Within r2SCAN+U, Pb3Mn5V2O16 in P-3m1 is found to have a first-order pressure coefficient of the electronic gap of -5.2 meV/GPa, a calculated bandgap volume deformation potential αV of 0.66 eV, a calculated slope of the minimum direct gap vs. ln(V/V0) of 0.42 eV, a logarithmic volume derivative of the magnetic moment of 0.23 and a bulk modulus under hydrostatic loading of 125 GPa.
Within r2SCAN+rVV10, Sb2TeSe2 in R-3m is found to have a first-order pressure coefficient of the electronic gap of -161 meV/GPa, a calculated bandgap volume deformation potential αV of 4.98 eV, a calculated slope of the minimum direct gap vs. ln(V/V0) of 4.20 eV and a bulk modulus under hydrostatic loading of 31.0 GPa.
Within r2SCAN, YAgO2 in P63/mmc is found to have a first-order pressure coefficient of the electronic gap of 18.5 meV/GPa, a calculated bandgap volume deformation potential αV of -2.10 eV, a calculated slope of the minimum direct gap vs. ln(V/V0) of -3.80 eV and a bulk modulus under hydrostatic loading of 113 GPa.
Ba2Cu3MgF14 in P-1 was studied in r2SCAN, where its first-order pressure coefficient of the electronic gap equals -11.7 meV/GPa, its calculated bandgap volume deformation potential αV equals 0.78 eV, its calculated slope of the minimum direct gap vs. ln(V/V0) equals 0.78 eV, its logarithmic volume derivative of the magnetic moment equals 0.02 and its bulk modulus under hydrostatic loading equals 66.4 GPa.
Cs3Rb2TlBr6 in C2/m was studied in r2SCAN+rVV10, where its first-order pressure coefficient of the electronic gap equals -36.9 meV/GPa, its calculated bandgap volume deformation potential αV equals 0.58 eV, its calculated slope of the minimum direct gap vs. ln(V/V0) equals 0.40 eV and its bulk modulus under hydrostatic loading equals 15.6 GPa.
Within r2SCAN, CaAgVO4 in P21/m is found to have a first-order pressure coefficient of the electronic gap of -98.5 meV/GPa, a calculated bandgap volume deformation potential αV of 2.48 eV, a calculated slope of the minimum direct gap vs. ln(V/V0) of 1.78 eV and a bulk modulus under hydrostatic loading of 25.1 GPa.
Within r2SCAN, corundum-type Mg4Ta2O9 is found to have a first-order pressure coefficient of the electronic gap of 4.4 meV/GPa, a calculated bandgap volume deformation potential αV of -0.71 eV, a calculated slope of the minimum direct gap vs. ln(V/V0) of -0.57 eV and a bulk modulus under hydrostatic loading of 163 GPa.
ThAgAsO in P4/nmm was studied in r2SCAN, where its first-order pressure coefficient of the electronic gap equals -31.9 meV/GPa, its calculated bandgap volume deformation potential αV equals 3.59 eV, its calculated slope of the minimum direct gap vs. ln(V/V0) equals 2.28 eV and its bulk modulus under hydrostatic loading equals 112 GPa.
Within r2SCAN+U, CuFe2Ti3(PO4)6 in P1 is found to have a first-order pressure coefficient of the electronic gap of -0.7 meV/GPa, a calculated bandgap volume deformation potential αV of 0.09 eV, a calculated slope of the minimum direct gap vs. ln(V/V0) of 0.14 eV, a logarithmic volume derivative of the magnetic moment of -0.02 and a bulk modulus under hydrostatic loading of 130 GPa.
MnGeS4 in C2/m was studied in r2SCAN+rVV10, where its first-order pressure coefficient of the electronic gap equals -164 meV/GPa, its calculated bandgap volume deformation potential αV equals 4.50 eV, its calculated slope of the minimum direct gap vs. ln(V/V0) equals 5.16 eV, its logarithmic volume derivative of the magnetic moment equals 0.22 and its bulk modulus under hydrostatic loading equals 27.3 GPa.
Within r2SCAN, Pr3OsO7 in Cmcm (remark: 4f levels left out; 4f moments left out) is found to have a first-order pressure coefficient of the electronic gap of -12.8 meV/GPa, a calculated bandgap volume deformation potential αV of 1.66 eV, a calculated slope of the minimum direct gap vs. ln(V/V0) of 1.46 eV, a logarithmic volume derivative of the magnetic moment of 0.03 and a bulk modulus under hydrostatic loading of 129 GPa.
Dy2O3 in R-3c was studied in r2SCAN (remark: 4f levels left out), where its first-order pressure coefficient of the electronic gap equals 1.2 meV/GPa, its calculated bandgap volume deformation potential αV equals -0.17 eV, its calculated slope of the minimum direct gap vs. ln(V/V0) equals -1.20 eV and its bulk modulus under hydrostatic loading equals 148 GPa. When Dy2O3 (Ia-3) is measured, the bulk modulus is 150 GPa (293 K).
Within r2SCAN+U, BaLuCuFeO5 in P4mm is found to have a first-order pressure coefficient of the electronic gap of 5.4 meV/GPa, a calculated bandgap volume deformation potential αV of -0.53 eV, a logarithmic volume derivative of the magnetic moment of 0.12 and a bulk modulus under hydrostatic loading of 98.8 GPa.
Within r2SCAN+rVV10, Sr5SbP2 in I4/mcm is found to have a first-order pressure coefficient of the electronic gap of 45.9 meV/GPa, a calculated bandgap volume deformation potential αV of -1.72 eV, a calculated slope of the minimum direct gap vs. ln(V/V0) of 0.41 eV, a logarithmic volume derivative of the magnetic moment of 0.00 and a bulk modulus under hydrostatic loading of 37.5 GPa.
Within r2SCAN, bowieite (Rh2S3) is found to have a first-order pressure coefficient of the electronic gap of 9.2 meV/GPa, a calculated bandgap volume deformation potential αV of -1.48 eV, a calculated slope of the minimum direct gap vs. ln(V/V0) of -1.48 eV and a bulk modulus under hydrostatic loading of 161 GPa.
Within r2SCAN, NbPtGa in F-43m is found to have a first-order pressure coefficient of the electronic gap of 0.4 meV/GPa, a calculated bandgap volume deformation potential αV of -0.06 eV, a calculated slope of the minimum direct gap vs. ln(V/V0) of -0.14 eV and a bulk modulus under hydrostatic loading of 182 GPa.